orthorhombic BeGeCTe (I2_12_12_1), -2.4% uniaxial strain along [100] by DFT-PBEsol -> electronic density of states near the Fermi level (within about 0.2 eV) 0.169 states/eV per atom, strain energy 2.592 meV atom⁻¹, σ (uniaxial, tension positive) -1.895 GPa
hexagonal HfGa (P-6m2) by DFT-PBEsol -> electronic density of states near the Fermi level (within about 0.2 eV) 1.019 states/eV per atom, mean magnitude of the group velocity on the Fermi surface 3.959 10⁵ m/s
orthorhombic SrCaZrCrO6 (Pmmm) by DFT-PBEsol -> electronic density of states near the Fermi level (within about 0.2 eV) 0.349 states/eV per atom, DOS spin polarization near E_F 100 %, largest local magnetic moment (spin contribution) 1.851 Bohr magnetons
orthorhombic Ru3C (Cmcm), at 6 GPa by DFT-PBE -> electronic density of states near the Fermi level (within about 0.2 eV) 0.924 states/eV per atom
tetragonal Sr2NbSnO6 (P4/mmm) by DFT-r2SCAN -> electronic density of states near the Fermi level (within about 0.2 eV) 0.288 states/eV per atom
ZrVSi2 (R-3m) by DFT-PBE -> electronic density of states near the Fermi level (within about 0.2 eV) 0.842 states/eV per atom, mean magnitude of the group velocity on the Fermi surface 2.905 10⁵ m/s, elastic modulus C11 201.1 GPa, elastic modulus C12 86.37 GPa, elastic modulus C13 123.3 GPa, elastic modulus C33 96.58 GPa
orthorhombic Pb2MnVO6 (Pmm2) by RPBE -> electronic density of states near the Fermi level (within about 0.2 eV) 0.204 states/eV per atom, DOS spin polarization near E_F 13.35 %, largest local magnetic moment (spin contribution) 3.309 Bohr magnetons
Ru5Ir (R32) by DFT-r2SCAN -> electronic density of states near the Fermi level (within about 0.2 eV) 0.815 states/eV per atom
NbWS2Te2, ultrathin sheet by MS2 -> electronic density of states near the Fermi level (within about 0.2 eV) 0.634 states/eV per atom
MnRhNiSn (F-43m), +3% biaxial strain in the (111) plane by DFT-PBEsol -> electronic density of states near the Fermi level (within about 0.2 eV) 0.763 states/eV per atom, mean magnitude of the group velocity on the Fermi surface 4.011 10⁵ m/s, DOS spin polarization near E_F -31.19 %, largest local magnetic moment (spin contribution) 3.548 Bohr magnetons, strain energy 24.55 meV atom⁻¹, mean in-plane normal stress in the tension-positive convention 8.892 GPa
orthorhombic ordered W0.5Mo0.5GeSi (Amm2) by DFT (LDA) (remark: doubtful) -> electronic density of states near the Fermi level (within about 0.2 eV) 0.139 states/eV per atom
hexagonal Hf3Co3Ge2Si (P-6) by DFT (LDA) -> electronic density of states near the Fermi level (within about 0.2 eV) 0.678 states/eV per atom
tetragonal RuCoNiSi6 (I4mm), at 6 GPa by DFT-PBE -> electronic density of states near the Fermi level (within about 0.2 eV) 0.344 states/eV per atom
hexagonal TaMoN2 (P-6m2), at 6 GPa by AM05 -> electronic density of states near the Fermi level (within about 0.2 eV) 0.441 states/eV per atom, mean magnitude of the group velocity on the Fermi surface 4.942 10⁵ m/s
tetragonal Sc2BGe2 (I4/mmm) by revTPSS -> electronic density of states near the Fermi level (within about 0.2 eV) 0.566 states/eV per atom
tetragonal PbSb (I-4m2) by DFT-PBE (remark: doubtful) -> electronic density of states near the Fermi level (within about 0.2 eV) 0.476 states/eV per atom, mean magnitude of the group velocity on the Fermi surface 9.681 10⁵ m/s